Simulation summary

| formula | space group | functional | remark | ΔH_f [eV atom⁻¹] |
|---|---|---|---|---|
| Na2AlBZrO6 | R3m | PBE | - | -2.5 |
| CuAlTi2O6 | R3 | PBE | - | -2.5 |
| TaCoNi2Al2 | Amm2 | MACE-MPA-0 (machine-learned potential) | doubtful: it relaxed to a cell whose proportions differ from the given one's by over 8% | -0.4 |
| Sc3RuC4 | Immm | vdW-DF | doubtful: it includes the strain energy of another functional's geometry | -0.6 |